{"compound": "AuPt3(110)", "space_group": "Pmmm, #47", "system": "11.4-Å-thick slab", "method": "EAM (force field)", "surface energy [J/m^2]": 1.1}